HFeO2 (space group #1), point defect O_i^{0}, 32-atom host supercell
functional: rev-vdW-DF2+U
total magnetic moment per cell: 0.000 Bohr magnetons
maximum local spin moment: 4.227 Bohr magnetons

cubic pyrochlore calcium pyroniobate, point defect K_Ca, 1 in every 8 substituted
functional: PBEsol
total magnetic moment per cell: 1 Bohr magnetons
maximum local spin moment: 0.368 Bohr magnetons

K2PbHgCl6 (space group R3), Sr substituting for K (site 2 of 2), 1 in 6
functional: TASK
total magnetic moment per cell: 1 Bohr magnetons
maximum local spin moment: 0.477 Bohr magnetons

Cs2AgF5 (space group #123), point defect Ba_Cs, doped with 12.5% barium
functional: r²SCAN+rVV10
remark: doubtful: the cells may be in different spin or electronic states, so their differences needn't come from the stated change
total magnetic moment per cell: 5 Bohr magnetons
maximum local spin moment: 0.638 Bohr magnetons

Al3B4N7 (space group #160), point defect C_N (site 2 of 7), doped with 4.76% carbon
functional: PBEsol
remark: doubtful
total magnetic moment per cell: 0.337 Bohr magnetons
maximum local spin moment: 0.077 Bohr magnetons

Cu2As2ClF9 (space group #1), intermediate pair
functional: LDA+U
remark: not the ground state
total magnetic moment per cell: 4 Bohr magnetons
maximum local spin moment: 0.768 Bohr magnetons

TaMoSe3Te (space group #25), point defect Fe_Mo (next to 4 Se and 2 Te), doped with 12.5% iron
functional: HSEsol
total magnetic moment per cell: 2.019 Bohr magnetons
maximum local spin moment: 2.939 Bohr magnetons

MgCd3HgTe5 (space group #160), point defect Bi_Te (next to 3 Cd and 1 Mg), 1 in every 20 substituted
functional: SCAN+rVV10
remark: doubtful: the moment doesn't fit the electron count, so bands are partly filled on this k-mesh
total magnetic moment per cell: 0.557 Bohr magnetons
maximum local spin moment: 0.096 Bohr magnetons

3R-gallium selenide, point defect In_Se (site 2 of 2), 1 in every 14 substituted
functional: PBEsol
remark: doubtful
total magnetic moment per cell: 0.000 Bohr magnetons
maximum local spin moment: 0.000 Bohr magnetons

BaTiO3 (space group C2221), Y substituting for Ba (site 1 of 2), 1 in 6
functional: r²SCAN+rVV10
total magnetic moment per cell: 0.938 Bohr magnetons
maximum local spin moment: 0.273 Bohr magnetons

Y3AlO6 (space group #36), point defect Cd_Al, 1 in every 4 substituted
functional: MS-B86bl
total magnetic moment per cell: 0.999 Bohr magnetons
maximum local spin moment: 0.442 Bohr magnetons

B8 magnesium telluride, point defect Ge_Te, doped with 2.78% germanium
functional: DD-RSH-CAM
total magnetic moment per cell: 2 Bohr magnetons
maximum local spin moment: 0.723 Bohr magnetons